At the rev-vdW-DF2 level, HfZrVSe6 [R3] (remark: doubtful) shows a N(E) within ~0.4 eV of EF of 0.467 states/eV per atom and a mixing energy relative to Zr₂VSe₆ and Hf₂VSe₆ in the R-3 structure of 0.203 meV per atom.
At the WC level, a Hf-on-Ta substitution in ordered Ta₀.₅Nb₀.₅W₃ [P4/mmm] (1/4 substitution) shows a N(E) within ~0.4 eV of EF of 0.438 states/eV per atom.
According to HSE12, an O-on-N substitution (site 3 of 6) in Ta₃Nb₄CN₆ [I4mm] (3.33% O-doped) has a N(E) within ~0.4 eV of EF of 0.277 states/eV per atom.
According to r²SCAN+SOC, a Sb-on-Si substitution in Nb₄SiC₂ [Cmcm] (1/6 substitution) has a N(E) within ~0.4 eV of EF of 0.411 states/eV per atom.
According to r²SCAN+SOC, Mg₇In [Fm-3m] (remark: doubtful) has a N(E) within ~0.4 eV of EF of 0.375 states/eV per atom.
According to GGA-PBEsol, LaCu₂Zn₂ [I4/mmm] has a N(E) within ~0.4 eV of EF of 0.645 states/eV per atom.
At the HSE06 level, Ti₄TaC₄ [I4/m] shows a N(E) within ~0.4 eV of EF of 0.289 states/eV per atom.
At the HSE06 level, a Sn-on-Si substitution in ZrNi₂Si₂ [I4/mmm] (1/10 substitution) shows a N(E) within ~0.4 eV of EF of 0.375 states/eV per atom.
According to HSE06, I substituting for Te (site 1 of 3) in a sheet of Ta2Te3 (1 in 18) has a N(E) within ~0.4 eV of EF of 0.189 states/eV per atom.
According to GGA-PBEsol, a neutral missing Ni atom (next to 9 Ni and 2 P) in LaNi₈P₂ [C2/m] (33-atom supercell) has a N(E) within ~0.4 eV of EF of 0.799 states/eV per atom.
At the HSEsol level, V₅S₄ [I4/m] shows a N(E) within ~0.4 eV of EF of 0.365 states/eV per atom.
At the HISS level, a neutral missing La atom (12-fold site) in LaAuAl [Imm2] (24-atom supercell) shows a N(E) within ~0.4 eV of EF of 0.460 states/eV per atom.
At the GGA-PBEsol level, a neutral missing Hf atom (next to 3 C and 3 N) in Hf₄Cr₂CN₅ [P-3m1] (48-atom supercell) shows a N(E) within ~0.4 eV of EF of 0.292 states/eV per atom, a spin polarization P close to the Fermi level of 5.77 %, a total spin magnetic moment of the cell of 18.91 μB and a largest atomic spin magnetic moment of 2.283 μB.
At the GGA-PBEsol level, a neutral Ru vacancy in Mo2RuNiSi2 [R3m] (24-atom cell) shows a N(E) within ~0.4 eV of EF of 0.766 states/eV per atom, a total spin magnetic moment of the cell of 0.000 μB and a largest atomic spin magnetic moment of 0.000 μB.
At the GGA-PBEsol level, a neutral missing Pt atom in CaPt₃Al₂ [P6/mmm] (36-atom supercell) shows a N(E) within ~0.4 eV of EF of 0.317 states/eV per atom.
According to GGA-PBEsol, CaPt₂In₇ [I4/mmm] has a N(E) within ~0.4 eV of EF of 0.358 states/eV per atom.
According to GGA-PBEsol, CoIn₂ [I4/mcm] has a N(E) within ~0.4 eV of EF of 0.714 states/eV per atom.
At the r²SCAN level, In substituting for Ge in HfPdGe [P63mc] (1 in 12) shows a N(E) within ~0.4 eV of EF of 0.178 states/eV per atom.
According to HSE06, Ag₅In₃ [P3m1] has a N(E) within ~0.4 eV of EF of 0.288 states/eV per atom.
At the r²SCAN+SOC level, a Si-on-As substitution in TaNbCAs [P-3m1] (1/8 substitution) shows a N(E) within ~0.4 eV of EF of 0.308 states/eV per atom.
According to r²SCAN, Nb2GaC [R-3m] has a N(E) within ~0.4 eV of EF of 0.455 states/eV per atom.
At the LDA level, a neutral Ti antisite on the Co site in Ti₃Co₂Al₃ [P-62m] (24-atom supercell) shows a N(E) within ~0.4 eV of EF of 0.807 states/eV per atom.
According to HSE06, a neutral Al antisite on the Rh site (14-fold site) in YRh₄Ga₂Al [R-3m] (32-atom supercell) has a N(E) within ~0.4 eV of EF of 0.301 states/eV per atom.
At the HSE06 level, ZrNiGe2 [P4/nmm] shows a N(E) within ~0.4 eV of EF of 0.455 states/eV per atom.
At the GGA-PBEsol level, a neutral V vacancy in CrVO4-type PVO4 [Cmcm] (36-atom cell) (remark: not the ground state) shows a N(E) within ~0.4 eV of EF of 0.371 states/eV per atom, a spin polarization P close to the Fermi level of 99.75 %, a total spin magnetic moment of the cell of 7 μB and a largest atomic spin magnetic moment of 1.359 μB.
At the HSE06 level, a neutral Rh antisite on the Ca site in Ca₂Rh₃P [R-3m] (24-atom supercell) shows a N(E) within ~0.4 eV of EF of 0.458 states/eV per atom.
At the GGA-PBEsol level, a neutral Hf antisite on the Al site (site 1 of 2) in Hf₂Zr₂Al₃ [Cmmm] (28-atom supercell) shows a N(E) within ~0.4 eV of EF of 0.735 states/eV per atom.
According to GGA-PBEsol, Mg₃Y₃Ir₂Al [P31m] has a N(E) within ~0.4 eV of EF of 0.615 states/eV per atom.
According to r²SCAN, Cd substituting for Al (12-fold site) in UFe4Al8 [C2/m] (1 in 16) has a N(E) within ~0.4 eV of EF of 0.607 states/eV per atom, a spin polarization P close to the Fermi level of -13.94 %, a total spin magnetic moment of the cell of 19.25 μB and a largest atomic spin magnetic moment of 2.108 μB.
According to HISS, a neutral Zr antisite on the Ta site (site 2 of 2) in HfZr₃Ta₂N₆ [Cm] (36-atom supercell) has a N(E) within ~0.4 eV of EF of 0.254 states/eV per atom.
At the HSE06 level, Sr₃Fe₂CoO₉ [P-3m1] (remark: doubtful: the cells may be in different spin or electronic states, so their differences needn't come from the stated change) shows a N(E) within ~0.4 eV of EF of 0.079 states/eV per atom, a spin polarization P close to the Fermi level of 77.58 % and a largest atomic spin magnetic moment of 3.512 μB.
According to GGA-PBEsol, a Na-on-Nb substitution in niobium(II) sulfide [P3m1] (1/18 substitution) has a N(E) within ~0.4 eV of EF of 0.546 states/eV per atom.